polar Pca2₁ phase of Hf0.5Zr0.5O2 with 6.25 cat.% Y and 6.25 cat.% Ta, 0% biaxially strained (001) film, disorder represented by a single Hf14Zr14Y2Ta2O64 SQS, concerted polarization flip, polar and spacer layers exchanging roles | PBEsol (remark: not checked against measurements) | polarisation switching barrier 51.1 meV per formula unit | ΔE between final and initial polarization states, E_final − E_initial, with dopants kept on their original sites -2.4 meV per formula unit | ferroelectric polarization Ps along c, half of the total reversal 2P_s 53.7 μC cm⁻²